{"compound": "InN", "space_group": "P63mc", "system": "wurtzite structure, in shear on (10-10) along [-12-10], other stresses relaxed", "method": "r2SCAN", "bond distance r_In–N (bond with the largest elongation, shear strain 0%) [Å]": 2.161, "bond distance r_In–N (bond with the largest elongation, shear strain 1.4%) [Å]": 2.163, "bond distance r_In–N (bond with the largest elongation, shear strain 3.5%) [Å]": 2.165, "bond distance r_In–N (bond with the largest elongation, shear strain 7%) [Å]": 2.168, "bond distance r_In–N (bond with the largest elongation, shear strain 10.5%) [Å]": 2.173, "bond distance r_In–N (bond with the largest elongation, shear strain 14%) [Å]": 2.178}